Computed values

Pd4VMo7N6 (space group P-6m2), (0001) surface | r²SCAN (remark: on the first side of (0001), next to Pd) | r²SCAN barrier height ΔE‡ for dissociating adsorbed H₂S: 0.25 eV | ETS for H₂S dissociation in r2SCAN: -0.3 eV | DFT-r2SCAN energy of side-by-side H₂S dissociation products: -1.14 eV
orthorhombic Hf₇Pd₃₅Te₁₂ (0 1 0) surface (space group Cmmm) | r²SCAN (remark: on the second side of (010), next to Te) | r²SCAN barrier height ΔE‡ for dissociating adsorbed H₂S: 1.92 eV | dissociative adsorption barrier of gas-phase H₂S (r2SCAN): 1.82 eV | DFT-r2SCAN energy of side-by-side H₂S dissociation products: 1.59 eV | ETS for H₂S dissociation in r2SCAN: 1.82 eV
cubic Co₂₈Ni (1 0 0) surface (space group I4̄3m) | r²SCAN (remark: on (100), nearest to Co) | r²SCAN barrier height ΔE‡ for dissociating adsorbed H₂S: 0.18 eV | ETS for H₂S dissociation in r2SCAN: -0.64 eV